With DFT (PBEsol), we obtain for Cl6 Cs1 In2 Rb1 (Cm) an incompressibility of 7 GPa.
Calculations on zirconium digermanide (Fddd) (cell parameters taken from TaGe2) with DFT (PBEsol) yield a calculated energy band gap of 0.00 eV. Measurements on unstrained ZrGe2 (oC12 (ZrSi2), Cmcm) find a band gap of 0 eV (a metal, no gap).